Calculated properties

ωB97M-V//ωB97X-D3(BJ) predicts that gaseous RuO2F2 (name: difluorodioxoruthenium) has a GS spin multiplicity of 1.
LDA on r2SCAN+rVV10 geometries gives Y on the Hf sublattice paired with a missing O atom at the 180° ferroelectric domain wall on (010) in polar orthorhombic (Pca2₁) HfO2 (sign change of the tetragonal order parameter at a locally Pbca wall, polar sheets in register, charge +1 defect at (x, y, z) = (0, 0, 0) and (0.25, -0.25, 0.25) of the nonpolar parent cell, 3-fold O site, one such defect every 53 Å² of wall, O crosses the metal plane during wall migration) (remark: not checked against measurements) a domain-wall motion barrier without the defect, for the same wall area of 0.840 eV.
DFT-LDA predicts that rutile TiO2 codoped with 1 Bi_Ti and 1 F_O per 8 f.u. (energetically most favorable arrangement found, stress-free monoclinic cell (Cm), referred to ideal rutile axes with a ≤ b) (remark: the same calculation in PBEsol on the r2SCAN+rVV10 structure missed its lab check) has an electronic contribution to the permittivity along a of 6.53, a high-frequency dielectric constant along b of 6.53 and an ε_∞ (E ∥ c) of 7.76.
a mean-field microkinetic model on RPBE//rev-vdW-DF2 (worse than guessing on published processes) predicts that thermal ALD of MoSi2 films on a (10-11)-oriented, Si-terminated hexagonal MoSi2 substrate by successive exposures to MoCl5 and Si2H6 (doses: 10 Pa for 2 s then 100 Pa for 10 s, with 5 s purges) (remark: this model missed its lab check; some by-products' volatility is assumed; saturation is unsure, as dense layers rebuild the surface; etching; that may be false, as this functional puts deposition too far uphill) has a net growth per cycle (GPC) of Mo at 300 °C of -0.19 atoms/nm² and a net growth per cycle (GPC) of Si at 300 °C of -0.38 atoms/nm².
ωB97M-V//r2SCAN+rVV10 gives SiCl4 adsorbed on bare monoclinic HfO2(-111) (coverage 0.76 per nm², reacted: split into SiCl3 (on Hf and O) and Cl (on Hf), 1 Si-Cl bond opened) (remark: not checked against measurements; other products may be lower) a reactive adsorption energy E_ads vs. gas-phase adsorbate (more negative = stronger binding) of -3.15 eV.
transition-state theory on ωB97M-V//r2SCAN+rVV10 gives the reaction O-H* + ZnEt2 → O-ZnEt* + C2H6 (ZnEt2 = diethylzinc) at a full inhibitor layer of (dimethylamino)trimethylsilane (bound by SiMe3(NMe2) + H* → SiC3H9* + C2H7N; 2.8 per nm²), less one molecule per cell, on amorphous SiO2 film surface with an areal OH density of 4.1/nm² (at a gas pressure of 10 Pa, in a 1.45 nm² simulation cell) (remark: not checked against measurements; one patch of a glass that a learned potential made; the slab has a lower form; with estimated vibrations) a base-10 logarithm of the per-site net rate in s⁻¹ at 150 °C, assuming no competing reactions of -3.7, a base-10 logarithm of the per-site net rate in s⁻¹ at 250 °C, assuming no competing reactions of -3.2 and a base-10 logarithm of the per-site net rate in s⁻¹ at 350 °C, assuming no competing reactions of -2.8.
ωB97M(2)//PBE0-D3(BJ) gives the gas-phase reaction SiHMe(OEt)2 → Si(OEt)2 + CH4 (remark: the same calculation in ωB97M-V missed its lab check) a ΔH^‡(298 K), single step of 364.0 kJ/mol.
PBE0-D3(BJ)//ωB97X-D3(BJ) predicts that the gas-phase ion-pair formation e⁻ + TeMeCl → TeCl⁻ + CH3⁺ + e⁻ (remark: not checked against measurements) has a thermochemical threshold E_th(0 K) of 9.95 eV.
r2SCAN+rVV10 predicts that the reaction Sn (adatom) + Sb (top layer) → Sn (top layer) + Sb (adatom) (incorporation of an adatom) on clean Si(001)-2×1, with its top layer of Sb (cell area 2.36 nm²) has a Hirshfeld charge of the Sn atom (as an adatom) of 0.16 e.
r2SCAN-D4//ωB97X-D3(BJ) predicts that the gas-phase protolysis Pt(CH2CHCH2)2 + HCl → Pt(CH2CHCH2)Cl + CH3CHCH2 (remark: the same calculation in ωB97M-V missed its lab check on transition metals' reaction enthalpies) has a molar reaction enthalpy Δ_rH at T = 298 K of -23.0 kJ/mol.
transition-state theory on ωB97M(2)//PBE0-D3(BJ) with Lindemann falloff gives the gas-phase reaction SiCl3OC(CH3)(CHC(CH3)(O)) → CH3CCC(CH3)O + SiCl3OH (remark: the same calculation in ωB97M-V missed its lab check on main-group rates) a log10(k_uni/s⁻¹) at 300 °C, 100 Pa N2 buffer gas of -13.3.
rev-vdW-DF2//r2SCAN+rVV10 predicts that the reaction [C4H10O3Si]H* + HfCp(NMe2)3 → [C4H10O3Si]Hf(C5H5)(NMe2)2* + HNMe2 (HfCp(NMe2)3 = (cyclopentadienyl)tris(dimethylamido)hafnium) at a full inhibitor layer of butyltrihydroxysilane (bound by Si(nBu)(OH)3 + NH2* → SiC4H11O3* + NH3; 3.4 per nm²) on amorphous Si3N4 with 4.3 NH2 and 4.3 NH per nm² (1.16 nm² cell) (remark: not checked against measurements; an unconfirmed saddle; its edge-sharing tetrahedra may be unusually reactive; one patch of a glass that a learned potential made; the slab has a lower form) has an apparent activation energy relative to the separated reactants of 0.23 eV and a transition-state energy relative to the adsorbed state of 0.86 eV.
r2SCAN + harmonic transition-state theory predicts that regular O site near the interface between amorphous InGaZnO4 and amorphous SiO2 on top of it, model 2 (1.8 Å into the amorphous SiO2 from interface 2, total charge +1, reaction: O-H → H on another O, sought towards the channel's middle) (remark: one path at one site in one model; only H's modes are counted; no tunnelling; not checked against measurements) has a hydrogen/deuterium rate ratio of the forward reaction at 125 °C of 1.5 and a hydrogen/deuterium rate ratio of the forward reaction at 400 °C of 1.5.
ωB97X-D3(BJ) predicts that gaseous Zr(MeCp)Me⁻ (quartet, anion of: methyl(methylcyclopentadienyl)zirconium) (remark: a ground state's spin is unsure) has a shortest center-to-ligand Zr-C distance of 2.346 Å, a longest Zr–C distance from the central atom to a ligand of 2.518 Å and a C-Zr-MeCp angle of 158 degrees.
scalar-relativistic r2SCAN gives an isolated F⁰–Bi⁰ atom pair (lowest state found, V(r)/(Z_1Z_2e²/4πε_0r)) (remark: not checked against measurements; lacks spin-orbit coupling, which matters here) a screening function χ at an internuclear separation of 0.9 Å of 0.0125, a screening function χ at an internuclear separation of 1 Å of 0.00872, a screening function χ at an internuclear separation of 1.1 Å of 0.00583, a screening function χ at an internuclear separation of 1.2 Å of 0.00372, a screening function χ at an internuclear separation of 1.3 Å of 0.00223 and a screening function χ at an internuclear separation of 1.4 Å of 0.00119.
r2SCAN meta-GGA predicts that AlN, layered hexagonal, buckling suppressed by constraint, Sc dopant on 16.7% of cation sites (pinned to the wurtzite polymorph's (0001) surface mesh, biaxial in-plane strain of -1%, cation disorder from a single Al40Sc8N48 SQS) (remark: not checked against measurements) has a relative energy with respect to the wurtzite film of 413.8 meV per formula unit.
ωB97M-V//ωB97X-D3(BJ) gives the gas-phase dissociation Ni(acac)⁺ → Ni⁺ + acac (acac: acetylacetonato) (remark: not checked against measurements) a fragmentation energy at 0 K of 4.30 eV.
optB88-vdW//rev-vdW-DF2 gives the reaction dmbd* + O* → CH3C(CH)C(CH2)CH3* + OH* on Ru(10-15) (dmbd: 2,3-dimethylbutadiene) (remark: not checked against measurements) a reaction energy with each species adsorbed separately of 0.73 eV.
r2SCAN-D4//ωB97X-D3(BJ) gives the gas-phase dissociative electron attachment e⁻ + PhPO3H2 → Ph + PO(OH)2⁻ (parent molecule: phenylphosphonic acid) (remark: not checked against measurements) a thermochemical threshold E_th(0 K) of 1.86 eV.
LAK on r2SCAN geometries predicts that an O atom (bonded to 1 In, 2 Ga and 1 Zn at 1.83 to 2.27 Å) in amorphous InGaZnO4 (cooled at 3 K/ps) (defect-free, quenched sample 1) (remark: such values missed their lab check; a learned potential made the glass) has a nuclear quadrupole coupling constant C_Q of ¹⁷O of -2.56 MHz.
HSE06 hybrid DFT gives polar orthorhombic (Pca21) HfO2 with Mn on 3.12% of the cation sites and compensating vacancies on 1.56% of the O sites (relaxed lattice parameters and positions (zero stress), one Hf31MnO63 SQS, no configurational averaging) (remark: not checked against measurements) an a lattice parameter of 5.241 Å, a cell parameter b of 5.033 Å and a lattice constant c of 5.075 Å.
r2SCAN on r2SCAN+rVV10 geometries gives the reaction Si-H + HF → Si-F + H2 of one molecule with one Si-H bond in hydrogenated amorphous silicon carbide (SiC:H) with 42% H (modelled as Si40C44H60) (at one 1.51 Å bond picked as typical, with the attacked Si bonded to 1 H and 3 C, and the leaving H to 1 Si) (remark: not checked against measurements; the glass is a bond-switching model) a reactant complex energy with respect to the isolated molecule and the empty glass of -0.22 eV.
optB88-vdW//r2SCAN+rVV10 predicts that the reaction [C5H7O2]* + MoCl5 → Cl* + [C5H7O2]MoCl4* at a full inhibitor layer of acetylacetone (enol) (bound by Hacac → C5H7O2* + ½ H2; 2.7 per nm²) on clean (0001) surface of cobalt (surface cell area 1.47 nm²) (remark: not checked against measurements) has a reaction energy to the adsorbed products, relative to the separated reactants of -1.49 eV.
RPBE//rev-vdW-DF2 predicts that Al(CH3CH(CH2)CH3)3Cl* on Al-terminated Al3Ta(110) (remark: the same calculation in rev-vdW-DF2 missed its lab check) has a formation energy taking Al(s), CH4(g), HCl(g) and H2(g) as the reference states of 8.47 eV.
B2GP-PLYP-D3(BJ)//ωB97X-D3(BJ) gives gaseous GeCl2(NEt2) (name: dichloro(diethylamido)germanium) (remark: not checked against measurements) a vertical ionization energy of 8.18 eV, an electron affinity at the fixed neutral geometry of 2.05 eV, an electron affinity E(optimized neutral) − E(optimized anion) of 2.97 eV and a negative-ion vertical detachment energy of 3.78 eV.
r2SCAN meta-GGA predicts that oxygen vacancy near the a-ZrO2/a-Al2O3 interface (0.5 Å from interface 2 in a-Al2O3, coordinated by 2 Al and 1 Zr) (remark: one site in one model; a nearby site is lower; a lower state of another sort isn't counted; a lower structure may be missing; the same calculation in HSE06 missed its lab check) has a (+2/+1) charge transition level above the VBM of amorphous ZrO2 of 2.27 eV.
HSE06 hybrid DFT gives polar orthorhombic (Pca21) Hf0.5Zr0.5O2 with In on 12.5% of the cation sites and compensating vacancies on 3.12% of the O sites (σ = 0, Hf14Zr14In4O62 SQS (one configuration), monodomain, direction 1 = longest axis, direction 3 = +P defined from the fluorite structure) (remark: not checked against measurements) an elastic stiffness constant C44 of 73 GPa, an elastic stiffness constant C55 of 49 GPa and an elastic stiffness constant C66 of 89 GPa.
ωB97X-D3(BJ) predicts that gaseous MoH(SiH3O)Cl4 (remark: a species has a lower, rearranged form) has a molecular dipole moment of 1.40 D.
HSE06 on r2SCAN geometries gives an O atom (bonded to 2 In, 1 Ga and 1 Zn at 1.87 to 2.22 Å) in amorphous In-Ga-Zn-O (In:Ga:Zn = 4:2:3) (pristine, quenched model 3) (remark: such values missed their lab check; a learned potential made the glass) a nuclear quadrupole coupling constant C_Q of ¹⁷O of 3.01 MHz.
HSE06 on r2SCAN geometries gives a Ga atom (bonded to 4 O at 1.83 to 1.87 Å) in amorphous In-Ga-Zn-O (In:Ga:Zn = 1:3:2) (pristine, quenched model 7) (remark: such values missed their lab check; a learned potential made the glass) a ⁷¹Ga quadrupolar coupling constant C_Q of -9.2 MHz.
ωB97X-D3(BJ) predicts that the gas-phase insertion NbI5 + SiF2 → Nb(SiF2I)I4 has a Nb–I interatomic distance for the bond that reacts in the first reactant of 2.60 Å, a Nb–I Mayer bond order in the first reactant (reacting bond) of 1.27 and a Hirshfeld charge q_Nb in reactant 1 of 0.46 e.
scalar-relativistic LDA predicts that an isolated Sb⁰–Pb⁰ atom pair (lowest electronic state found, relative to the separated-atom limit) (remark: not checked against measurements) has a two-body interaction energy at 0.4 Å separation of 8968.9 eV, a two-body interaction energy at 0.45 Å separation of 6296.7 eV, a two-body interaction energy at 0.5 Å separation of 4578.7 eV, a two-body interaction energy at 0.6 Å separation of 2580.5 eV, a two-body interaction energy at 0.7 Å separation of 1499.8 eV and a two-body interaction energy at 0.8 Å separation of 906.9 eV.